T′-type La<sub>3</sub>Ni<sub>2</sub>O<sub>6</sub>, (001)-plane biaxial strain: -1.2%; PBEsol+DMFT; largest lasting moment of a d shell in the paramagnet 0.488 μB; largest instantaneous moment of a d shell 1.099 μB; mass enhancement of the quasiparticles 2.612
TaNi<sub>2</sub>Si<sub>2</sub> [I4/mmm, #139]; PBEsol+DMFT; largest lasting moment of a d shell in the paramagnet 0.038 μB; largest instantaneous moment of a d shell 0.944 μB; mass enhancement of the quasiparticles 1.104
orthorhombic MnCoSi [Pnma, #62]; PBEsol+DMFT; largest lasting moment of a d shell in the paramagnet 2.933 μB; largest instantaneous moment of a d shell 3.226 μB
Mn<sub>2</sub>AlB<sub>2</sub> MAB phase, (100)-plane biaxial strain: -2.4%; PBEsol+DMFT; largest lasting moment of a d shell in the paramagnet 0.370 μB; largest instantaneous moment of a d shell 1.825 μB; mass enhancement of the quasiparticles 1.512
NiAs-type MoN; PBEsol+DMFT; largest lasting moment of a d shell in the paramagnet 0.090 μB; largest instantaneous moment of a d shell 1.662 μB; mass enhancement of the quasiparticles 1.123
AgFe2SbTe4 [Ama2]; PBEsol+DMFT (remark: not the ground state); largest lasting moment of a d shell in the paramagnet 2.878 μB; largest instantaneous moment of a d shell 2.982 μB
Ba<sub>4</sub>Rh<sub>2</sub>AuZn [P-6m2, #187]; PBEsol+DMFT; largest lasting moment of a d shell in the paramagnet 0.090 μB; largest instantaneous moment of a d shell 1.000 μB; mass enhancement of the quasiparticles 1.042
WRuNiSi<sub>3</sub> [R3m, #160]; PBEsol+DMFT; largest lasting moment of a d shell in the paramagnet 0.050 μB; largest instantaneous moment of a d shell 1.391 μB
VNiSi [Pnma, #62], under uniaxial strain of -2.4% in the [001] direction; PBEsol+DMFT; largest lasting moment of a d shell in the paramagnet 0.378 μB; largest instantaneous moment of a d shell 1.933 μB; mass enhancement of the quasiparticles 1.375
Rh2Co3 [I4/mmm]; PBEsol+DMFT; largest lasting moment of a d shell in the paramagnet 0.926 μB; largest instantaneous moment of a d shell 1.664 μB; mass enhancement of the quasiparticles 2.254
CdFe<sub>3</sub>N<sub>4</sub> [Pc, #7]; PBEsol+DMFT; largest lasting moment of a d shell in the paramagnet 0.515 μB; largest instantaneous moment of a d shell 1.962 μB; mass enhancement of the quasiparticles 1.533
Hf2Co [I4/mcm]; PBEsol+DMFT; largest lasting moment of a d shell in the paramagnet 0.139 μB; largest instantaneous moment of a d shell 1.433 μB; mass enhancement of the quasiparticles 1.117
CdCo<sub>2</sub>AsP [I4mm, #107]; PBEsol+DMFT; largest lasting moment of a d shell in the paramagnet 0.218 μB; largest instantaneous moment of a d shell 1.367 μB; mass enhancement of the quasiparticles 1.395
Fe<sub>3</sub>B<sub>2</sub> [P4/mbm, #127]; PBEsol+DMFT; largest lasting moment of a d shell in the paramagnet 1.122 μB; largest instantaneous moment of a d shell 2.030 μB; mass enhancement of the quasiparticles 2.725
AgCuF<sub>6</sub> [P312, #149], [1-100], [0001] shear strain component = +3.6%; PBEsol+DMFT; largest lasting moment of a d shell in the paramagnet 0.284 μB; largest instantaneous moment of a d shell 0.963 μB
ordered TiIn<sub>0.5</sub>Al<sub>0.5</sub> [P4/mmm, #123], (100)-plane biaxial strain: -1.6%; PBEsol+DMFT; largest lasting moment of a d shell in the paramagnet 0.299 μB; largest instantaneous moment of a d shell 1.666 μB; mass enhancement of the quasiparticles 1.322
Ta<sub>8</sub>V<sub>3</sub>CrIr<sub>4</sub> [Pm-3m, #221]; PBEsol+DMFT; largest lasting moment of a d shell in the paramagnet 0.118 μB; largest instantaneous moment of a d shell 1.756 μB; mass enhancement of the quasiparticles 1.058
Fe<sub>4</sub>Co<sub>8</sub>In<sub>3</sub>Ga [Pm-3m, #221]; PBEsol+DMFT; largest lasting moment of a d shell in the paramagnet 2.676 μB; largest instantaneous moment of a d shell 2.845 μB
MnMoO4 [C2/c], on the lattice of CuMoO4; PBEsol+DMFT; largest lasting moment of a d shell in the paramagnet 4.742 μB; largest instantaneous moment of a d shell 4.770 μB
Co<sub>6</sub>In<sub>2</sub>SnSb [P-6m2, #187]; PBEsol+DMFT; largest lasting moment of a d shell in the paramagnet 0.931 μB; largest instantaneous moment of a d shell 1.614 μB; mass enhancement of the quasiparticles 2.441
MnAg2 [C2/m], +1% biaxial strain in the (010) plane; PBEsol+DMFT; largest lasting moment of a d shell in the paramagnet 3.792 μB; largest instantaneous moment of a d shell 3.872 μB
CaMoMnP2 [I-4m2], on the lattice of CaCrMnP2; PBEsol+DMFT; largest lasting moment of a d shell in the paramagnet 2.057 μB; largest instantaneous moment of a d shell 2.612 μB
hexagonal Ni<sub>3</sub>N, (10-10)-plane biaxial strain: +1%; PBEsol+DMFT; largest lasting moment of a d shell in the paramagnet 0.098 μB; largest instantaneous moment of a d shell 1.074 μB; mass enhancement of the quasiparticles 1.554
Mn<sub>6</sub>NiBi<sub>2</sub> [P-62m, #189], (10-10)-plane biaxial strain: -2%; PBEsol+DMFT; largest lasting moment of a d shell in the paramagnet 3.725 μB; largest instantaneous moment of a d shell 3.826 μB